Compound, System, Theory, Remark, Work function of the uncoated surface [eV]
bare Ru(0001), "ordered monolayer of the carboxylic acid C7HF5O2 (R-COOH → RCOO* + ½ H2, R = pentafluorophenyl), 3.17 molecules per nm², 2 per cell", optB88-vdW on rev-vdW-DF2 geometries, not checked against measurements; noisy by about 0.05 eV, 5.33
pristine (110) face of RuO2, "ordered monolayer of the carboxylic acid C13H26O2 (R-COOH → RCOO* + H*, R = dodecyl, H* on a surface anion), 5.1 molecules per square nanometre, with 2 in the computational cell", rev-vdW-DF2, not checked against measurements; r2SCAN+rVV10's magnetism here may be an artefact, 5.69
bare Pt(111), "ordered monolayer of the sulfonic acid C6H6O3S (R-SO3H → RSO3* + ½ H2, R = phenyl), 3.75 molecules per nm², 1 per cell", r2SCAN+rVV10 on rev-vdW-DF2 geometries, not checked against measurements, 5.85
pristine (111) facet of Ir, "ordered monolayer of the phosphonic acid C10H6F17O3P (R-PO(OH)2 → RPO3H* + ½ H2, R = 1H,1H,2H,2H-perfluorodecyl), 2.62 molecules per square nanometre, with 1 in the computational cell", rev-vdW-DF2, not checked against measurements, 5.79
bare Pd(111), "ordered monolayer of the phosphonic acid C6H7O3P (R-PO(OH)2 → RPO3H* + ½ H2, R = phenyl), 5.09 molecules per nm², 2 per cell", optB88-vdW on rev-vdW-DF2 geometries, not checked against measurements; r2SCAN+rVV10's magnetism here may be an artefact; noisy by about 0.05 eV, 5.59
pristine (110) facet of Cu, "ordered monolayer of the amine C8H19N (R-NH2 → RNH2*, R = octyl), 4.46 molecules per square nanometre, with 2 in the computational cell", BEEF-vdW on rev-vdW-DF2 geometries, not checked against measurements, 4.65